Computed values

[DFT-PBEsol] InAl5P2As4 in P3m1, 1 GPa: hole mass (harmonic mean over directions) = 0.269 m_e
[HSE06+D3(BJ)] C16H6Cl2N4 in P2_1/c (remark: doubtful): hole mass (harmonic mean over directions) = 3.896 m_e
[DFT-r2SCAN] Nb4Ir4Ga2BiSb in I-4: hole mass (harmonic mean over directions) = 0.459 m_e
[DFT-PBEsol] CoSb2-type IrN2, ε_[010] = -0.5%, uniaxial: hole mass (harmonic mean over directions) = 0.407 m_e, energy relative to the unstrained cell = 0.658 meV/atom, uniaxial stress, positive in tension = -4.341 GPa
[rev-vdW-DF2] TeSO4 in C2/c: hole mass (harmonic mean over directions) = 2.683 m_e
[DFT-PBEsol] cubic perovskite TlMnF3 (remark: doubtful): hole mass (harmonic mean over directions) = 2.881 m_e
[GLLB-SC] Be2Si2P3Sb in C2: hole mass (harmonic mean over directions) = 0.285 m_e
[BEEF-vdW] Mg2AgAlTe4 in I-42m, (100) biaxial strain, ε∥ = -1.5%, ε⊥ = 0: hole mass (harmonic mean over directions) = 0.428 m_e, energy relative to the unstrained cell = 3.710 meV/atom, mean in-plane stress, positive in tension = -1.232 GPa
[DFT (LDA)] C2H8IN in C2/m, at 1.5 GPa (remark: doubtful): hole mass (harmonic mean over directions) = 1.508 m_e
[DFT-r2SCAN] BeSc2SiN4 in I-42m, on the lattice of BeAl2SiN4: hole mass (harmonic mean over directions) = 1.300 m_e, elastic constant C11 = 346.6 GPa, elastic constant C12 = 312.5 GPa, elastic constant C13 = 320.5 GPa, elastic constant C33 = 372.8 GPa
[HISS] Cd2SeO in P-4m2 (remark: doubtful): hole mass (harmonic mean over directions) = 0.765 m_e
[rMS-RPBEl] Hf2PtSe6 in R-3: hole mass (harmonic mean over directions) = 0.348 m_e
[WC] Cd5ZnSTe5 in Pmm2: hole mass (harmonic mean over directions) = 0.151 m_e
[DFT-r2SCAN] SrLi2SiTe4 in I222: hole mass (harmonic mean over directions) = 0.482 m_e
[GLLB-SC] AlGaS2Se in Cmc21: hole mass (harmonic mean over directions) = 1.119 m_e
[r2SCAN+D3(BJ)] CO2 in Pbcn, 4 GPa (remark: doubtful): hole mass (harmonic mean over directions) = 2.219 m_e